DFT results

When the point defect Zr_Bi in ε-Bi₂O₃ (No. 56) (under the most favorable growth conditions for the defect) is calculated with r2SCAN with HSE06 band edges, the ΔEf(q = +1) with the Fermi energy at the VBM is -0.37 eV, the ΔEf(q = 0) with the Fermi energy at the VBM is 2.89 eV and the ΔEf(q = -1) with the Fermi energy at the VBM is 6.68 eV.

When the point defect C_O in B₂O₄Pd (No. 122) (16e (0.07, 0.66, 0.25), under optimal growth conditions for forming this defect) is calculated with r2SCAN with HSE06 band edges (remark: further charges may be stable), the ΔEf(q = 0) with the Fermi energy at the VBM is 6.18 eV.

We ran r2SCAN with HSE06 band edges on the point defect N_As in As₂CaGa₂ (No. 194) (under the most favorable growth conditions for the defect) (remark: further charges may be stable) and found that its ΔEf(q = 0) with the Fermi energy at the VBM is 1.60 eV and its ΔEf(q = -2) with the Fermi energy at the VBM is 2.32 eV.

We ran r2SCAN with HSE06 band edges on N vacancy in GaAl3N4 (P-43m) (in the growth that favours it most) and found that its ΔEf(q = +3) with the Fermi energy at the VBM is -1.01 eV, its ΔEf(q = +2) with the Fermi energy at the VBM is -0.41 eV, its ΔEf(q = +1) with the Fermi energy at the VBM is 0.48 eV, its ΔEf(q = 0) with the Fermi energy at the VBM is 4.38 eV, its ΔEf(q = -1) with the Fermi energy at the VBM is 8.86 eV and its ΔEf(q = -2) with the Fermi energy at the VBM is 14.02 eV.

When the point defect V_Ca in ordered Sr₀.₅Ca₀.₅Se (No. 129) (under the most favorable growth conditions for the defect) is calculated with r2SCAN+rVV10 with HSE06 band edges, the ΔEf(q = +4) with the Fermi energy at the VBM is 2.80 eV, the ΔEf(q = +3) with the Fermi energy at the VBM is 2.16 eV, the ΔEf(q = +2) with the Fermi energy at the VBM is 1.80 eV, the ΔEf(q = +1) with the Fermi energy at the VBM is 2.51 eV, the ΔEf(q = 0) with the Fermi energy at the VBM is 2.90 eV and the ΔEf(q = -1) with the Fermi energy at the VBM is 2.92 eV.

We ran r2SCAN+rVV10 with HSE06 band edges on the point defect Se_S in ordered AgInSe₀.₅S₁.₅ (No. 5) (Wyckoff 4c, x = 0.25, y = 0.23, z = 0.26, in the chemical potential limit that most favors the defect) and found that its ΔEf(q = 0) with the Fermi energy at the VBM is 0.00 eV.

We ran r2SCAN with HSE06 band edges on the point defect V_Sb in α-AgS₂Sb (No. 15) (under the most favorable growth conditions for the defect) (remark: further charges may be stable) and found that its ΔEf(q = +1) with the Fermi energy at the VBM is 0.62 eV, its ΔEf(q = -1) with the Fermi energy at the VBM is 2.00 eV and its ΔEf(q = -3) with the Fermi energy at the VBM is 4.46 eV.

We ran r2SCAN with HSE06 band edges on the point defect Si_N in BaN₁₀Si₇ (No. 7) (Wyckoff site 2a, (x, y, z) = (0.22, 0.16, 0.34), atomic chemical potentials minimizing the defect formation energy) (remark: further charges may be stable) and found that its ΔEf(q = +3) with the Fermi energy at the VBM is 0.15 eV, its ΔEf(q = +2) with the Fermi energy at the VBM is 0.77 eV, its ΔEf(q = +1) with the Fermi energy at the VBM is 2.07 eV, its ΔEf(q = 0) with the Fermi energy at the VBM is 4.02 eV and its ΔEf(q = -1) with the Fermi energy at the VBM is 7.17 eV.

We ran r2SCAN with HSE06 band edges on the point defect V_O in calcite-type BO₃Sc (No. 167) (under the most favorable growth conditions for the defect) and found that its ΔEf(q = +2) with the Fermi energy at the VBM is -4.71 eV, its ΔEf(q = +1) with the Fermi energy at the VBM is -1.12 eV, its ΔEf(q = 0) with the Fermi energy at the VBM is 2.48 eV, its ΔEf(q = -1) with the Fermi energy at the VBM is 8.15 eV, its ΔEf(q = -2) with the Fermi energy at the VBM is 14.08 eV and its ΔEf(q = -3) with the Fermi energy at the VBM is 20.45 eV.

When the point defect Al_Ca in Al₂As₄Ba₂Ca (No. 12) (under the most favorable growth conditions for the defect) is calculated with r2SCAN+rVV10 with HSE06 band edges, the ΔEf(q = +1) with the Fermi energy at the VBM is 0.42 eV and the ΔEf(q = 0) with the Fermi energy at the VBM is 1.24 eV.

We ran r2SCAN+rVV10 with HSE06 band edges on the point defect Te_Sb in orthorhombic S₃Sb₂ (Wyckoff 4c, x = 0.03, y = 0.25, z = 0.17, in the chemical potential limit that most favors the defect) and found that its ΔEf(q = +1) with the Fermi energy at the VBM is -0.51 eV, its ΔEf(q = 0) with the Fermi energy at the VBM is 0.66 eV and its ΔEf(q = -1) with the Fermi energy at the VBM is 1.55 eV.

When the point defect Ge_B in takedaite (B₂Ca₃O₆) (under the most favorable growth conditions for the defect) is calculated with r2SCAN with HSE06 band edges (remark: further charges may be stable), the ΔEf(q = +1) with the Fermi energy at the VBM is -0.20 eV, the ΔEf(q = 0) with the Fermi energy at the VBM is 2.19 eV and the ΔEf(q = -1) with the Fermi energy at the VBM is 5.40 eV.

We ran r2SCAN+rVV10 with HSE06 band edges on N on Se's site in Ba2InSbSe5 (Cmc21) (site 4a at 0 0.28 0.03, in the growth that favours it most) (remark: further charges may be stable; By its imaginary polar vibration the perfect crystal would distort at 0 K, and these numbers are for the undistorted form) and found that its ΔEf(q = +1) with the Fermi energy at the VBM is 3.05 eV and its ΔEf(q = -1) with the Fermi energy at the VBM is 3.54 eV.

When the point defect V_O in Ba₂OTe (No. 129) (under the most favorable growth conditions for the defect) is calculated with r2SCAN+rVV10 with HSE06 band edges (remark: further charges may be stable), the ΔEf(q = +2) with the Fermi energy at the VBM is -3.83 eV and the ΔEf(q = +1) with the Fermi energy at the VBM is -2.27 eV.

When interstitial H in BaZnGaF7 (P21/c) (in the growth that favours it most) is calculated with r2SCAN with HSE06 band edges, the ΔEf(q = +1) with the Fermi energy at the VBM is -3.17 eV and the ΔEf(q = -1) with the Fermi energy at the VBM is 7.92 eV.

When the point defect Liᵢ in β-O₅V₂ (in equilibrium with the host's decomposition products) is calculated with r2SCAN+rVV10 with HSE06 band edges (remark: further charges may be stable), the ΔEf(q = +1) with the Fermi energy at the VBM is -2.06 eV.